{"compound": "In4AsP3", "space_group": "P-43m", "system": "S-on-P substitution, an ordered alloy", "method": "HSE06 + a hydrogenic model with r²SCAN's band mass", "remark": "this method missed its lab check", "(+/0) CTL above the VBM [eV]": 1.15, "(+/0) CTL below the CBM [eV]": 0.00}
{"compound": "monoclinic HfO2", "space_group": "P21/c", "system": "C on O's site next to Si on Hf's site, in its lowest form at each charge", "method": "DFT-r2SCAN", "remark": "not checked against measurements", "(3+/2+) CTL above the VBM [eV]": 1.91, "pressure derivative of the (+3/+2) level position above the valence-band maximum [meV/GPa]": -15, "rate of change with pressure of EC − ET for the (+3/+2) level [meV/GPa]": 20}